DFT results

compound, symmetry, system, observed, functional, computed energy gap [eV]
In3Se2, C2/m, -, -, r²SCAN+SOC, 0.00
BaSr2Al3Sn3H3, R3, -, -, r2SCAN, 0.86
wurtzite BeSe, -, (112̄0) in-plane biaxial strain of -1.5%, unstrained BeSe (F-43m): band gap 4.0 eV, GLLB-SC, 4.78
6H-SiC, P63mc, +2.4% biaxial strain in the (0001) plane, "unstrained SiC (6H, P63mc): band gap 2.9 eV (300 K, indirect)", GW (G₀W₀@HSE06), 3.01